1. amorphous In-Ga-Zn oxide (In:Ga:Zn = 3:2:1), O atom (bonded to 2 In and 1 Ga; to 3 In and 1 Ga without the defect; 2.58 Å from the defect) at an O vacancy (charge +2; the missing O was bonded to 4 In; nearest metals In at 2.3 Å, In at 2.5 Å, In at 2.6 Å, In at 2.9 Å and In at 3.2 Å): r²SCAN (remark: such values missed their lab check; a learned potential made the glass) quadrupole coupling C_Q of ¹⁷O 3.83 MHz, field-gradient asymmetry η 0.36